* am-InGaZnO4, 11 non-hydroxyl O atoms (those within 4 Å of the defect) at interstitial H (charge +1; as a hydroxyl; nearest metals Ga at 2.4 Å, Ga at 2.7 Å, Zn at 2.7 Å, Ga at 2.8 Å and Ga at 3.2 Å): r²SCAN (remark: not checked against measurements; a learned potential made the glass; includes a lasting rearrangement of the glass; without the cell's charged background, about 0.2 eV higher per unit of positive charge) average defect-induced change in the initial-state O 1s binding energy of the same atoms 0.00 eV
* α-cristobalite SiO2(101) with 4.9 single silanols per nm², etch step (*NH)(*O)2SiF + HF(g) + NH3(g) → (*NH)(*O)SiF2 + *OH + NH3(g) (HF breaking the Si-O back bond, with NH3 as the proton's relay; NH in place of one of the site's O neighbours), 1.63 nm² cell: transition-state theory on HSE06-D3(BJ)//r2SCAN+rVV10 with a ωB97M-V cluster correction (remark: r2SCAN+rVV10 missed its lab check on barriers; a barrierless path may exist; a lower adsorbed state, with the proton already passed, may exist; the products lie above the transition state; the saddle may be that of another motion) log10 k (k in s⁻¹, reaction from the adsorbed state, 25 °C) -5.9, log10 k (k in s⁻¹, reaction from the adsorbed state, 250 °C) 2.0, log10 k (k in s⁻¹, reaction from the adsorbed state, 600 °C) 6.2
* the reaction cyclo[C(CH3)CH2CH2CHCH]* → MeCpH* + H* on Pt(111), MeCpH: 1-methylcyclopentadiene: harmonic transition-state theory on rev-vdW-DF2 (remark: this method missed its lab check on barriers) 200 °C forward rate constant, log10(k/s⁻¹) 7.0, 300 °C forward rate constant, log10(k/s⁻¹) 8.1, 400 °C forward rate constant, log10(k/s⁻¹) 8.8, log10(k_rev/s⁻¹) at 300 °C, per site at unit coverages 4.6
* Pca2_1 ZrO2 (110) slab in vacuum (8 cation layers), P ∥ c, 1 HF(ads) per face, 37 Å² cell: r2SCAN on r2SCAN+rVV10 geometries (remark: not checked against measurements) γ_surf (mean of both faces, relative to the crystal and free HF at 0 K) 0.47 J m-2, formation energy relative to monoclinic P21/c bulk and gas-phase HF at 0 K 187.8 meV per cation, polymorph energy of the bulk from which the slab was cut, measured from the monoclinic (P21/c) bulk 50.0 meV per cation, ΔE_ads per HF vs. the bare slab (exothermic if negative) -2.734 eV
* pristine β-Si3N4(0001), band of the umbrella of CH3 bonded to N (4 modes per cell) at the reacting site after the step Hf(NEtMe)4 → Hf(NEtMe)3* + NEtMe*, cell area 1.5 nm²: r2SCAN+rVV10 (remark: such values missed their lab check in r2SCAN+rVV10; the product may have lower forms) intensity-weighted mean harmonic frequency 1429 cm-1
* hexagonal lanthanum oxide (P-3m1, No. 164), C at the La position, most stable geometry for each charge state: DD-r2SCAN (remark: not checked against measurements) ΔV_rel (q = +1, E_F = E_V) 2.9 Å3, defect relaxation volume in charge state +1 at E_F = E_CBM 3.4 Å3, slope of defect formation energy vs. (001) biaxial tensile strain, charge state +1, Fermi level at VBM 207 meV/%, strain derivative of the defect formation energy for uniaxial stress along [100] (tensile strain positive), charge state +1, E_F at the VBM, minimum over defect orientations 40 meV/%, formation energy change per unit tensile strain under [100] uniaxial stress, highest value over orientations, q = +1, E_F at the valence band maximum 40 meV/%
* interstitial hydrogen in amorphous gallium zinc oxide (Ga:Zn = 5:1), 174-atom supercell, sample 5, E_F at the CBM, referenced to ½H2: HISS (remark: a learned potential made the glass; not checked against measurements) E_f at the most stable site (q = +1) 0.17 eV, formation energy at the most stable site in charge state -1 (hydride only at charge -1) -0.47 eV, formation energy E_f at the most favorable site for OH with two neighboring trapped electrons at charge -1 -0.53 eV
* cubic boron arsenide, Ge at the B position, at the chemical-potential limit giving the lowest formation energy, Δμ(Ge) = -0.18 eV, Δμ(B) = -0.24 eV (elemental references): r2SCAN with HSE06 band edges + a hydrogenic model with r2SCAN's band mass (remark: not checked against measurements) E_form at the VBM (q = 0) 2.94 eV
* OH-terminated amorphous HfO2 (6.7 OH nm⁻²), Cl atom (bonded to Al; accepting an H bond from O; one of 2 alike) of intact adsorbed AlCl3, θ = 0.84 nm⁻²: PBEsol ΔSCF on r2SCAN+rVV10 geometries (remark: its lab check passed, but had no case like this; one small patch, and a learned potential made the glass; a bond of the surface opens) Cl 2p3/2 XPS binding energy referred to the vacuum level of the surface before adsorption and calibrated to a single measured peak 204.12 eV
* reaction Ru(Me-amd)(CO)* → Ru(CO)* + Me-amd* on Ru(0001), Me-amd: N,N'-dimethylacetamidinate: optB88-vdW//rev-vdW-DF2 (remark: this method puts whole depositions too far uphill) ΔE_r (each adsorbed species calculated separately) 0.31 eV
* MgF2 in its bulk form (P42/mnm), etch reaction MgF2(s) + DME(g) → MgF2(DME)(g) (DME = 1,2-dimethoxyethane): RPBE//r2SCAN+rVV10 (remark: only r2SCAN+rVV10 has a lab check's verdict) energy of the overall reaction per atom removed 1.85 eV
* Al-doped Si (Fd-3m, 9.2×10²⁰ cm⁻³, 1.85 at.% substitutional Al), neutral dopants in a periodic supercell, undoped r2SCAN lattice parameters: r²SCAN (remark: not checked against measurements) calculated shift in band-gap energy when only the dopants' lattice strain is included 0.009 eV
* (Al_Hf, V_O) defect pair at the 180° domain wall parallel to (010) in the polar orthorhombic Pca2₁ phase of HfO2, Pbca-like wall with tetragonal mode reversed and polar layers in registry, q = +1, defect pair at (0, 0, 0) and (0.25, -0.25, 0.25) in the nonpolar parent cell, 3-fold coordinated O site, one pair per 53 Å² of wall: r2SCAN+rVV10 (remark: not checked against measurements; uncorrected for its images' field, which can attract the wall) defect–domain-wall binding energy (positive = attractive) -0.003 eV, unsigned energy difference of the defect between the two domains 0.001 eV
* a-SiCN:H with 39 at.% H (modeled as Si36N22C28H54), one HF molecule, at the minimum-energy site of one simulation cell, centre 1.75 Å from the closest atom of the guest-free glass, closest contact H···N = 1.49 Å: rev-vdW-DF2 on r2SCAN+rVV10 geometries (remark: not checked against measurements; the glass is a bond-switching model; for the intact gas, which may also react with the glass) solution energy E_sol (gas-phase reference, negative = bound) -0.73 eV
* Si-Si bond cleavage in Si(SiH3)2(OH)-SiH3 (a cluster model of silicon) by OH⁻ in aqueous solution, 3 additional explicit H₂O, etchant at 1 mol L⁻¹, associative reaction path: r2SCAN-D4/SMD//B3LYP-D4 (remark: this method missed its lab check) free energy of the product complex with respect to the isolated reactants at 25 °C -90.8 kJ/mol
* Cu_Ni in NiAl(110) (Al/Ni-terminated, site depth 4.2 Å): RPBE on rescaled rev-vdW-DF2 geometries (remark: the same calculation in rev-vdW-DF2 missed its lab check on pure metals) E_f(Cu_Ni) vs. solid Cu and FM bulk Ni 0.82 eV
* loss of one O atom from adsorbed MoO2Cl2 to the Mo(110) surface, leaving MoOCl2* and O*, at an oxygen precoverage of 6.2 atoms per nm², surface cell area 1.12 nm²: harmonic transition-state theory on r2SCAN+rVV10//rev-vdW-DF2 (remark: the same calculation in rev-vdW-DF2 missed its lab check on clean surfaces' barriers; the layer rearranges into a higher form than its reference, and a lower one may exist) common logarithm of the reaction probability per surface collision from the gas phase at 300 °C, layer blocking not included 0.0
* reaction CF3OCHF2⁺(g) → CF3OCHF⁺(g) + F(g), parent molecule: difluoromethyl trifluoromethyl ether: ωB97M-V//ωB97X-D3(BJ) (remark: not checked against measurements; the ion is at best metastable) E_diss at 0 K 0.51 eV
* H at an interstitial site in amorphous In-Ga-Zn oxide (In:Ga:Zn = 3:1:1 at. ratio), realization no. 4 of the 168-atom cell: r²SCAN (remark: a learned potential made the glass; not checked against measurements; the RPA puts such levels lower in energy) (+1/-1) CTL below the CBM (minimum-energy site for each charge, hydridic H only at -1) -1.24 eV
* amorphous oxide with a metal composition of In:Ga:Zn = 4:1:1, interstitial H (charge 0; as H on metal; nearest metals Zn at 1.8 Å, Zn at 2.3 Å, Zn at 2.3 Å, Ga at 2.3 Å and Ga at 2.5 Å): HSE06 on r2SCAN geometries (remark: not checked against measurements; a learned potential made the glass; the structure isn't a minimum in HSE06; this form is never the stable one in HSE06) standard deviation of the complete electron paramagnetic resonance line shape from hyperfine coupling to indium, gallium and hydrogen nuclei 17.4 mT, standard deviation of the complete electron paramagnetic resonance line shape from hyperfine coupling to all indium, gallium and hydrogen nuclei but the single largest contributor 3.2 mT, unpaired-spin participation ratio relative to the cell size (about 170 atoms) 0.030
* CH3CH* dissociation into CH3* and CH* on the Ni/Si-terminated NiSi(111) surface: optB88-vdW//rev-vdW-DF2 (remark: not checked against measurements) ΔE_r (each adsorbed species calculated separately) -0.41 eV
* anatase (titanium dioxide), H in an interstitial position neighboring H in an interstitial position, charge +2, C2h symmetry, local vibrational mode: the highest of 4, shared by the defect's H and H: RPBE at r2SCAN's lattice harmonic frequency 3508 cm-1
* aqueous [ZrCl5(H2O)]⁻, octahedral, singlet: B3LYP-D4/C-PCM with no outer waters largest harmonic wavenumber 3809 cm-1
* Ti(N(CH3)2)2(NH3)Cp adsorbed on N/Ti-terminated TiN(100): RPBE//rev-vdW-DF2 (remark: the same calculation in rev-vdW-DF2 missed its lab check) energy of formation from Ti(s), CH4(g), NH3(g) and H2(g) 10.50 eV